Computed values

We ran r2SCAN meta-GGA on a (010) slab of Ca2TiO4 (Fddd, orthorhombic) (outermost layer 2 O, subsurface Ca) and found that its calculated band gap energy at the crystal face is 3.57 eV.
We ran r2SCAN with HSE06 band edges on V_{Mg} in Ca3MgO4 (Cmmm, orthorhombic) and found that its (-1/-2) CTL above the VBM is 1.33 eV and its (-1/-2) CTL below the CBM is 4.28 eV.
We ran r2SCAN with HSE06 band edges on C_{O} in β-tantalum oxide nitride (P2_1/c, monoclinic) (remark: further charges may be stable) and found that its (+4/+2) CTL above the VBM is 1.20 eV, its (+4/+2) CTL below the CBM is 1.92 eV, its (+2/-2) CTL above the VBM is 2.05 eV and its (+2/-2) CTL below the CBM is 1.07 eV.
We ran r2SCAN with HSE06 band edges on Zn_{i} in zirconium(IV) oxide (P4_2/nmc, tetragonal) (growth conditions most conducive to defect formation) (remark: further charges may be stable) and found that its formation energy at the VBM for charge state +2 is -3.70 eV and its formation energy at the VBM for charge state 0 is 6.16 eV.
When GaCrTe3 (P2_1/m, monoclinic) is calculated with HSE06 hybrid DFT, the calculated 1L band gap is 0.54 eV.
We ran r2SCAN+rVV10 on the (103) surface of BaMg2Bi2 (I4/mmm) (ending in Mg over Bi, from the bulk band edges) and found that its ionisation energy is 3.55 eV.
We ran HSE06 hybrid DFT on N_{O}-N_{O} in rock-salt magnesium monoxide (remark: shallow levels aren't counted) and found that its lowest charge at which the defect is stable is -2 e.
When F_{O} in BT4 (Pmmn, orthorhombic) (Wyckoff position 4e at (0.25, 0.6, 0.94)) is calculated with HSE06 hybrid DFT (remark: further charges may be stable), the E_ZPL (hole capture, initial charge 0) is 3.81 eV, the relaxation energy E_rel (hole capture, initial charge 0) is 1.08 eV, the mean energy of the phonons coupled to hole capture by a centre of charge 0 is 85 meV, the HR factor S, lower limit (h⁺ capture, charge state 0) is 12.7, the classical barrier for nonradiative hole capture in charge state 0 is 1.72 eV and the peak emission energy E_em for hole capture at charge 0 (if radiative) is 2.73 eV.